Calculated properties

[r2SCAN] CeTb2YN4 (cerium terbium yttrium nitride) (No. 10): local magnetic moment on Ce excluding the Tb 4f moments = 0.46 Bohr magnetons